DFT results

When H loss from cyclo[C(CH2CH3)CH2CH2CH2CH2CH]* to the surface, giving cyclo[C(CH2CH3)CH2CH2CH2CHCH]* + H*, on Ru(10-11) is calculated with optB88-vdW//rev-vdW-DF2 (remark: the same calculation in rev-vdW-DF2 missed its lab check), the intrinsic activation energy of the surface step, from the adsorbed reactant is 0.11 eV and the ETS relative to the gas-phase reactant is -1.43 eV.
When the dissociation of adsorbed CH3C(C)CH2 into adsorbed CH3C(C)CH and H on Rh(111) is calculated with optB88-vdW//rev-vdW-DF2 (remark: the same calculation in rev-vdW-DF2 missed its lab check), the intrinsic activation energy of the surface step, from the adsorbed reactant is 0.63 eV.
We ran rev-vdW-DF2 on the dissociation of adsorbed CH3NH2 into adsorbed CH3NH and H on Mo(321) (remark: this method missed its lab check) and found that its intrinsic activation energy of the surface step, from the adsorbed reactant is 0.64 eV and its ETS relative to the gas-phase reactant is -0.72 eV.
When the surface reaction SiH3(a) → SiH2(a) + H(a) on the Si termination of hexagonal MoSi2(10-11) is calculated with rev-vdW-DF2 (remark: this method missed its lab check), the intrinsic activation energy of the surface step, from the adsorbed reactant is 0.00 eV.
We ran RPBE//rev-vdW-DF2 on Ir(c-C(CH2)CHCHCHCH)* → Ir* + c-C(CH2)CHCHCHCH* on Ir(211) and found that its intrinsic activation energy of the surface step, from the adsorbed reactant is 1.22 eV.